First-principles data

Q: What does r²SCAN+rVV10 give for LiPbAcS3 (P2_1/m, monoclinic)?
A: The electron m* (∥ b) is 0.49 m_0, the me* at 18° from a is 0.97 m_0 and the electron mass 18° off the ab-plane normal is 3.8 m_0.

Q: What does r2SCAN give for MgZn4Al2 (I4/mmm, tetragonal)?
A: The Mg-site Vzz is 0.55 ×10²¹ V/m², the asymmetry parameter η of the Mg EFG tensor is 0.00, the Mg NQCC (absolute value) is 2.64 MHz, the max. NQR freq. (Mg) is 0.793 MHz, the Zn-site Vzz is -1.14 ×10²¹ V/m² and the asymmetry parameter η of the Zn EFG tensor is 0.30.